Calculated properties

Within GGA-PBEsol, TaPd (P4/mmm) (remark: without LO-TO splitting) is found to have a highest Γ-point phonon frequency of 182 cm^-1.
A neutral calcium self-interstitial (Ca$_{\mathrm{i}}$) in calcium iridium zinc phosphide (Ca$_{2}$Ir$_{4}$ZnP$_{3}$) (P$\bar{4}$m2, No. 115) (30 atoms per supercell) was studied in HISS, where its electronic DOS in a window of about ±0.4 eV centered on the Fermi energy equals 0.219 states/eV per atom.